Computed values

1. corundum (Al$_2$O$_3$), defect pair of a C substitutional on O and a C substitutional on O, charge -1, spin 1/2, about C1 symmetry, nucleus: Al with 5 O at 1.81 to 2.12 Å and 1 C at 1.99 Å, 1.99 Å from the atom with the most spin: HSE06 (remark: the isotropic part lacks core polarization) ²⁷Al principal hyperfine constant A$_{ii}$ (smallest in magnitude) 10.4 MHz, intermediate-magnitude principal component of A(²⁷Al) 11.2 MHz, principal ²⁷Al hyperfine coupling of largest magnitude 19.9 MHz
2. reaction 13 AlH(CH3)2(g) + [NiCl2]2(g) → Ni2Al3(s) + 6 Al(CH3)3(g) + 4 Al(CH3)2Cl(g) + 13/2 H2(g): optB88-vdW//rev-vdW-DF2 (remark: this method missed its lab check, putting depositions too far uphill) reaction energy from total electronic energies -15.02 eV, Gibbs free energy of reaction at 200 °C and 1 bar partial pressure of each gas -14.65 eV, Gibbs free energy of reaction at 300 °C and 1 bar partial pressure of each gas -14.63 eV, Gibbs free energy of reaction at 400 °C and 1 bar partial pressure of each gas -14.62 eV
3. monoclinic ZrO$_2$, Tc substitutional on Zr, spin magnetic moments of 2 and 1 μB in charge states -3 and -4, respectively, metastable in charge state -3: DD-r2SCAN (remark: one charge is never the lowest (negative U); such values missed their lab check) lattice relaxation energy in charge state -3, starting from the relaxed structure of charge state -4 1.52 eV, lattice relaxation energy in charge state -4, starting from the relaxed structure of charge state -3 0.86 eV
4. surface reaction SiBr$_2$I_ads → SiBrI_ads + Br_ads on C54-type TiSi$_2$(131) terminated by both Si and Ti atoms (axis convention a < b < c): harmonic transition-state theory on r2SCAN+rVV10//rev-vdW-DF2 (remark: the same calculation in rev-vdW-DF2 missed its lab check on barriers) 200 °C forward rate constant, log10(k/s⁻¹) 10.7, 300 °C forward rate constant, log10(k/s⁻¹) 11.0, 400 °C forward rate constant, log10(k/s⁻¹) 11.3
5. α-In$_2$Se$_3$-type In$_2$S$_2$Se monolayer ordered S-In-S-In-Se upward, reversed polarity (4-fold metal at top), cell clamped to the polar one (4-fold metal at bottom): HSE06 on r2SCAN+rVV10 geometries (remark: not checked against measurements) ΔE relative to the polar phase 0.50 meV per 5-atom cell, voltage of the top-side vacuum with respect to the bottom-side vacuum 1.783 V
6. BF$_3$ on unpassivated, bare Cu(100), undissociated, 0.99 molecules/nm²: rev-vdW-DF2 (remark: the same calculation in r2SCAN+rVV10 missed its lab check) adsorption energy E$_{ads}$ (negative = exothermic) -0.17 eV
7. GeO$_2$/Ge(001), interstitial H (charge -1; 0.1 Å into the amorphous GeO2 from the interface; nearest its centre are H at 0.0 Å, Ge at 1.5 Å and O at 2.2 Å) in a stack: PBEsol on HSE06 geometries (remark: atoms' shifts narrowly missed their lab check; one small model of the interface; includes a wider rearrangement of the stack; atoms move off their sites) defect-induced initial-state Ge 2p CLS of a single atom at 1.5 Å from the centre of the defect -0.58 eV, defect-induced initial-state O 1s CLS of a single atom at 2.2 Å from the centre of the defect -1.02 eV, defect-induced initial-state O 1s CLS of a single atom at 2.5 Å from the centre of the defect -0.72 eV, defect-induced initial-state O 1s CLS of a single atom at 2.7 Å from the centre of the defect -0.29 eV, defect-induced initial-state Ge 2p CLS of a single atom at 3.1 Å from the centre of the defect -0.63 eV, defect-induced initial-state Ge 2p CLS of a single atom at 3.2 Å from the centre of the defect -0.30 eV
8. amorphous GaZnO_x (Ga/Zn = 1/5), Zn atom (bonded to 4 O at 1.91 to 2.08 Å), melt-quench model no. 3, without defects: r2SCAN (remark: such values missed their lab check; a learned potential made the glass) electric quadrupole interaction constant C_Q(⁶⁷Zn) -21.5 MHz, EFG asymmetry parameter η 0.49
9. isolated Al adatom on an unsupported SnO monolayer: HSE06 (remark: the same atoms are lower as another defect; such sites, shapes and spins missed their lab check) separation between the Al atom and its closest neighbour, O, for q = -1 1.79 Å, Bader net charge on aluminum in charge state -1 1.83 e, total magnetic moment (spin only) in charge state -2 1 μ_B, separation between the Al atom and its closest neighbour, O, for q = -2 1.82 Å, height of the Al atom above the outermost atomic plane (q = -2) 0.71 Å, Bader net charge on aluminum in charge state -2 1.04 e
10. amorphous GaZnO_x (Ga/Zn = 1/1), O atom (neighbours Ga at 1.85 Å (which has 4 O), Ga at 1.85 Å (4 O), Zn at 2.21 Å (4 O), Zn at 2.36 Å (5 O)), quenched, defect-free, sample ID 4, 1 eV broadening applied, energy calibrant: measured ZnO peak: r2SCAN with a full core hole (remark: such values missed their lab check; a learned potential made the glass) position of the 5th of 6 absorption peaks at the O K edge 540.9 eV, position of the 6th of 6 absorption peaks at the O K edge 544.8 eV
11. cubic ordered Ga$_{0.75}$Al$_{0.25}$P (P$\bar{4}$3m), Pt substitutional on Al, atomically ordered alloy: DD-RSH-CAM (remark: a charge may not be stable) minimum stable charge q$_{min}$ -3 e
12. diamond (C), defect pair of Be at a substitutional site and Sn at a substitutional site, charge -1, spin 1/2, about C3v symmetry, nucleus: Sn with 6 C at 1.93 to 2.46 Å and 1 Be at 1.96 Å, part of the defect, 1.96 Å from the atom with the most spin: DD-PBE0 on HSE06 geometries local spin population from Voronoi analysis 0.201 electrons
13. ordered Hf$_{0.5}$Zr$_{0.5}$O$_2$ (Pc), defect pair of a Sr substitutional on Hf and a Ti substitutional on Hf, polar orthorhombic phase, Hf and Zr in alternate (001) planes, charge -1, spin 1/2, about C1 symmetry, nucleus: Hf with 7 O at 2.04 to 2.27 Å, 3.14 Å from the atom with the most spin: HSE06 (remark: this charge is never the stable one) local spin population from Voronoi analysis -0.004 electrons, integrated d spin density inside the atomic PAW sphere -0.003 electrons
14. o-HfO$_2$ (Pca2$_1$), defect pair of a La substitutional on Hf and an interstitial H atom, C1 geometry, q = 0: PBEsol at r2SCAN's lattice hydrogen–oxygen bond distance in the defect center 0.991 Å, H···A distance (A = nearest acceptor faced by the defect H, here O) 1.849 Å
15. amorphous multicomponent oxide with In, Ga and Zn cations in a mole ratio of 2:1:2, In atom (bonded to 4 O; 3.42 Å from the defect) at interstitial H (charge -1; as H on metal; nearest metals Zn at 1.7 Å, Zn at 1.8 Å, In at 3.0 Å, Ga at 3.0 Å and In at 3.2 Å): r2SCAN (remark: not checked against measurements; a learned potential made the glass; usually not the lowest form at this charge; without the cell's charged background, about 0.2 eV higher per unit of positive charge; with the core hole its sign may differ) initial-state ΔBE(In 1s) vs. the In mean in the defect-free film 0.09 eV, initial-state ΔBE(In 1s) vs. the same atom without the defect 0.00 eV
16. Al$_2$O$_3$/Si(001), Si atom (bonded to 2 O at 1.70 to 1.72 Å and 2 Si at 2.34 to 2.36 Å; 4.4 Å from the defect's centre; 0.6 Å into the Si from the interface) at interstitial H (charge +1; 1.5 Å into the amorphous Al2O3 from the interface) in a stack: r2SCAN ΔSCF on HSE06 geometries (remark: atoms' shifts narrowly missed their lab check; one small model of the interface; the frozen core made Si's shifts 12% too large in test molecules) E$_B$(Si 2p, with defect) − E$_B$(Si 2p, same atom without defect) 0.27 eV
17. amorphous Ga$_2$O$_3$, O atom (bonded to 3 Ga; 3.33 Å from the defect) (the lower in shift of 2 such) at an O vacancy (charge +2; the missing O was bonded to 3 Ga; nearest metals Ga at 1.7 Å, Ga at 2.0 Å, Ga at 2.8 Å, Ga at 3.3 Å and Ga at 3.3 Å): r2SCAN (remark: not checked against measurements; a learned potential made the glass; includes a lasting rearrangement of the glass; without the cell's charged background, about 0.2 eV higher per unit of positive charge; with the core hole its sign may differ) initial-state ΔBE(O 1s) vs. the O mean in the defect-free film 0.38 eV, initial-state ΔBE(O 1s) vs. the same atom without the defect 0.22 eV
18. wurtzite GaN with Mg on 12.5% of the cation sites and W on 4.17% of the cation sites, stress-free, one quasi-random Ga40Mg6W2N48 cell: r2SCAN+rVV10 (remark: not checked against measurements) a 3.215 Å, lattice constant c 5.191 Å
19. dissociation of adsorbed HCOOH into adsorbed COOH and H on Ru(10$\bar{1}$5) with 1.8 preadsorbed Cp ligands per nm², 1.69 nm² of surface per periodic cell: harmonic transition-state theory on optB88-vdW//rev-vdW-DF2 (remark: the same calculation in rev-vdW-DF2 missed its lab check on clean surfaces' barriers; no saddle, as the path falls straight to the products) 200 °C forward rate constant, log10(k/s⁻¹) 13.0, 300 °C forward rate constant, log10(k/s⁻¹) 13.0, 400 °C forward rate constant, log10(k/s⁻¹) 13.0, log10(k$_{rev}$/s⁻¹) at 300 °C, per site at unit coverages 5.5
20. H-Si(100) surface (2×1, 1 H on each dimer atom), etch step Br2(g) → Br (on a further Si) + Br (on a further Si), with the surface's Si-Si parted, and Si-H formed (the first reaction of Br2 near the Si-Si back bond of (*Si)SiBr3; once the site has reacted with 2 HBr), computational cell spanning 1.18 nm² in the surface plane: RPBE//r2SCAN+rVV10 (remark: r2SCAN+rVV10 missed its lab check on barriers; another bond may react more easily) reaction barrier measured from the adsorbed initial state 1.56 eV, energy of the transition state with respect to the infinitely separated reactants 1.69 eV, reverse activation energy 1.32 eV, ΔE‡_overall (maximum of E$_j$ − E$_i$ with state j after state i) 1.69 eV
21. (2×2) phase of fcc-site O on Ir(111) at 1/4 ML coverage, C atom (bonded to H, 2 C and Ir, and to Ir of the surface) of intact adsorbed (1,5-cyclooctadiene)(ethylcyclopentadienyl)iridium, at a coverage of 0.98/nm²: r2SCAN ΔSCF on r2SCAN+rVV10 geometries (remark: its lab check passed, but had no case like this) E$_B$(C 1s) (E$_F$ = 0, calibrated to one experimental line) 284.79 eV
22. MoO$_2$I$_2$* → MoOI$_2$* + O* on Mo(321) precovered with 5.4 I/nm², 1.11 nm² of surface per periodic cell: rev-vdW-DF2 (remark: this method missed its lab check on clean surfaces' barriers; the layer rearranges into a higher form than its reference, and a lower one may exist; the barrier may be far too high, as the path may not begin at the reactant's lowest pose) forward barrier E$_a$,fwd, referenced to the adsorbed reactant 0.79 eV
23. silicon dangling bond back-bonded to three oxygen atoms near the interface of SiO$_2$ with Si(001), 3.1 Å into the amorphous SiO2 from interface 1, total charge 0, reaction: Si• + NH3 → Si-NH2 + H: r2SCAN+rVV10 + transition-state theory with a kT/h prefactor (remark: one path at one site in one model; the bonds that change differ from those named; the products have a lower arrangement; not checked against measurements) zero-point-corrected log10 of the reverse reaction rate in s⁻¹ at 125 °C 10.1, zero-point-corrected log10 of the reverse reaction rate in s⁻¹ at 400 °C 11.5
24. tetragonal AlTi (P4/mmm), freestanding 1.27-nm-thick (110)-oriented thin film, 9-layer film with Al termination top and bottom, indexed on the four-atom cell, 300 K, I ∥ [1$\bar{1}$0]: RPBE on rescaled r2SCAN geometries (remark: not checked against measurements; a lower magnetic state may have been missed) ballistic-limit G/W 10.5 G₀/nm, area-normalized ballistic conductance 0.637 ×10¹⁵ S/m², per-area ballistic conductance ratio (G/A)/(G/A)_bulk 0.757, conductivity relative to bulk at the same constant relaxation time 0.636